DFT results

According to DFT (r2SCAN), ErTlF<sub>4</sub> (Cmcm, orthorhombic) has a CBM effective mass of 0.62 m_0.
At the r2SCAN+U level, FeK<sub>3</sub>O<sub>3</sub> (C2/m, monoclinic) shows a CBM effective mass of 0.97 m_0.
According to r2SCAN+rVV10, C<sub>12</sub>H<sub>22</sub>Se<sub>2</sub>Si<sub>2</sub> (P-1, triclinic) has a CBM effective mass of 8.00 m_0.
According to DFT (r2SCAN), MgCuF<sub>6</sub> (R-3, rhombohedral) has a CBM effective mass of 40.00 m_0.
At the r2SCAN+U level, BaDy₂CoO₅ (Immm, No. 71) shows a CBM effective mass of 0.77 m_0.
According to DFT (r2SCAN), LaCuSnS3 (Cmcm) has a CBM effective mass of 1.10 m_0.
According to DFT (r2SCAN), CuFrF<sub>3</sub> (P4/mbm, tetragonal) has a CBM effective mass of 3.70 m_0.
At the DFT (r2SCAN) level, CaSeO<sub>4</sub> (P2<sub>1</sub>/c, monoclinic) shows a CBM effective mass of 0.63 m_0.
According to r2SCAN+rVV10, PuSbCl6 (R-3) has a CBM effective mass of 6.10 m_0.
At the DFT (r2SCAN) level, Sr4PbO6 (R-3c) shows a CBM effective mass of 0.43 m_0.
According to r2SCAN+rVV10, AgCsH<sub>2</sub>I<sub>4</sub> (I222, orthorhombic) has a CBM effective mass of 0.38 m_0.
At the r2SCAN+U level, V<sub>2</sub>UTlO<sub>8</sub> (P-3m1, trigonal) shows a CBM effective mass of 1.80 m_0.
According to DFT (r2SCAN), GdAlH6 (R-3m) has a CBM effective mass of 0.42 m_0.
According to r2SCAN+U+rVV10, Mn<sub>2</sub>BiCsBr<sub>8</sub> (R32, rhombohedral) has a CBM effective mass of 5.90 m_0.
According to r2SCAN+rVV10, ZnS<sub>2</sub>O<sub>6</sub>Cl<sub>2</sub> (P-3, trigonal) has a CBM effective mass of 1.40 m_0.
At the DFT (r2SCAN) level, Sc<sub>2</sub>Pt<sub>2</sub>O<sub>7</sub> (Fd-3m, cubic) shows a CBM effective mass of 1.10 m_0.
According to r2SCAN+rVV10, Rb₂LiPCl₆ (Fm3̄m, No. 225) has a CBM effective mass of 0.67 m_0.
At the DFT (r2SCAN) level, Bi<sub>2</sub>AgF<sub>8</sub> (C2/m, monoclinic) shows a CBM effective mass of 3.20 m_0.
At the DFT (r2SCAN) level, Bi<sub>2</sub>AcRb<sub>3</sub>O<sub>6</sub> (P-3m1, trigonal) shows a CBM effective mass of 0.96 m_0.
At the DFT (r2SCAN) level, IrAgS<sub>2</sub> (R-3m, rhombohedral) shows a CBM effective mass of 0.34 m_0.
At the r2SCAN+rVV10 level, C<sub>4</sub>H<sub>10</sub>N<sub>2</sub>O<sub>10</sub>Zn (C2/c, monoclinic) shows a CBM effective mass of 16.00 m_0.
At the r2SCAN+U level, Sc<sub>2</sub>NiBiO<sub>6</sub> (R3, rhombohedral) shows a CBM effective mass of 2.50 m_0.
According to DFT (r2SCAN), NiLa<sub>6</sub>Ge<sub>2</sub>S<sub>14</sub> (P3, trigonal) has a CBM effective mass of 8.20 m_0.
According to r2SCAN+rVV10, Tl2US4 (Pbam) has a CBM effective mass of 3.30 m_0.